{"compound": "Si(nPr)(OMe)3 adsorbed on amorphous SiO2 with 4.1 OH per nm²", "system": "intact molecule, surface coverage 0.69 nm^-2", "method": "RPBE-D3//r2SCAN+rVV10", "remark": "the same calculation in r2SCAN+rVV10 missed its lab check; one small patch, and a learned potential made the glass; the surface is metastable, as it has a lower form", "adsorption energy (negative if bound) [eV]": -1.37}
{"compound": "W(CO)6 adsorbed on Mo(110), with half a layer of O in threefold hollows (2×1)", "system": "coverage 0.89 per nm², intact", "method": "rev-vdW-DF2", "remark": "not checked against measurements; at best metastable, as a reacted form is lower in r2SCAN+rVV10", "adsorption energy (negative if bound) [eV]": -0.53}